First-principles data

Lanthanum at the barium position in Ba₃Lu₄O₉ (space group R3) (at (0, 0, 0) on Wyckoff site 3a, growth optimized to form this defect) was studied in r²SCAN with HSE06 band edges (remark: further charges may be stable), where its formation energy (charge +1, Fermi level at VBM) equals -3.66 eV and its formation energy (charge -1, Fermi level at VBM) equals 5.95 eV.
Iron at the aluminum position in α-Al₂O₃ (optimal growth conditions for forming the defect) was studied in r²SCAN with HSE06 band edges, where its formation energy (charge +2, Fermi level at VBM) equals -2.68 eV, its formation energy (charge +1, Fermi level at VBM) equals -1.43 eV and its formation energy (charge 0, Fermi level at VBM) equals 0.58 eV.
W on Nb's site in Sr2GaNbO6 (space group I4/m) (in the growth that favours it most) was studied in r²SCAN with HSE06 band edges (remark: further charges may be stable), where its formation energy (charge +1, Fermi level at VBM) equals -3.36 eV, its formation energy (charge 0, Fermi level at VBM) equals 0.69 eV, its formation energy (charge -1, Fermi level at VBM) equals 5.15 eV and its formation energy (charge -2, Fermi level at VBM) equals 10.21 eV.
Within r²SCAN with HSE06 band edges, cobalt at the antimony position in Ba₂BiSbO₆ (space group C2/m) (optimal growth conditions for forming the defect) (remark: further charges may be stable) is found to have a formation energy (charge 0, Fermi level at VBM) of 1.04 eV and a formation energy (charge -1, Fermi level at VBM) of 1.84 eV.